Calculated properties

We ran LDA on IrGe [#216] (remark: without LO-TO splitting) and found that its highest phonon wavenumber at q = 0 (without LO–TO splitting) is 277 cm⁻¹.

When V4C2AsSe [#187] is calculated with r2SCAN, the E_form is -0.66 eV per atom.

We ran HSE06 on HfCoNiSi3 [R3m] and found that its DOS within ~0.2 eV of E_F is 0.234 states/eV per atom.

We ran r2SCAN+D4 on C12H12S4 [#12] (at 4.5 GPa) and found that its volume per atom is 9.1 Å3/atom.

We ran r2SCAN+D3(BJ) on CuSiO3 [#51] (-1.6% biaxial strain in the (001) plane) (remark: not the ground state) and found that its highest spin magnetic moment among all atomic sites is 0.693 Bohr magnetons, its strain energy per atom is 3.566 meV per atom and its average in-plane stress (tensile positive) is -3.080 GPa.

We ran PET-OMat-S (machine-learned potential) on Sr3Al2SnGe [Imm2] (remark: without LO-TO splitting) and found that its highest phonon wavenumber at q = 0 (without LO–TO splitting) is 387 cm⁻¹.

We ran rev-vdW-DF2 on MoPt2S6 [C2/m] and found that its E_form is -0.46 eV per atom.

We ran r2SCAN+rVV10 on ZrS3 [P21/m] (-0.75% uniaxial strain along [001]) and found that its electron effective mass m* is 0.75 m_0.

When Hf4C3Se [#65] is calculated with PBEsol, the Debye characteristic temperature from elastic data is 458.2 K.

When Hf3Ti3Ru4Ir2 [P4/mmm] is calculated with SevenNet-l3i5 (machine-learned potential), the E_form is -0.81 eV per atom.

When C3H5AuFN [#11] is calculated with SevenNet-l3i5+D3(BJ) (machine-learned potential), the E_form is -0.19 eV per atom.

We ran r2SCAN+D3(BJ)-ATM on Mo2W2RuTa [#139] (on the lattice of TaTiW2Mo2) and found that its DOS within ~0.4 eV of E_F is 0.911 states/eV per atom.